Computed values

Formula  Symmetry  Case  Method  Result
GaRbSb4  #62  temperature: 600, bands: hse06, carriers: electrons, doping: 19  strained cells' levels (r²SCAN, without spin-orbit coupling)  CBM deformation potential E_def 3.9 eV
SbTeI  C2/m  -  r²SCAN+D4  magnetization M 0.0 μB per atom
IrTe3  #204  -  r²SCAN+rVV10  calculated band-gap energy 0.0 eV
Pb2SiS4  #70  -  r²SCAN+rVV10  ΔEf -0.7 eV/atom
Te2Se  C2  temperature: 300, bands: hse06, carriers: holes, doping: 19  phonons at Γ and the response to a field (r²SCAN)  total (electronic + ionic) dielectric constant passed to AMSET 20.8; effective polar phonon energy 14 meV
SiPO3N  #1  -  DFT-r2SCAN  modulus of rigidity 43 GPa; Young's modulus of elasticity 94 GPa
AlGaBaLiNaO2N2  #10  -  DFT-r2SCAN  modulus of rigidity 62 GPa; Young's modulus of elasticity 154 GPa
CuAg2Zn3  P-3m1  -  DFT-r2SCAN  RMS Fermi velocity vF,rms 13.51 10⁵ m/s
Sn2HfSe4(110) slab  #55  -  r²SCAN+rVV10  surface energy per unit area 0.2 J/m2
BeMg3Si2O8  #146  -  DFT-HSE06  calculated band-gap energy 6.4 eV
chalcopyrite CdSnAs2  I-42d  (101) surface  r²SCAN+rVV10  surface energy per unit area 0.7 J/m2
CdNaBSe3(11-2) slab  #9  -  r²SCAN+rVV10  surface energy per unit area 0.4 J/m2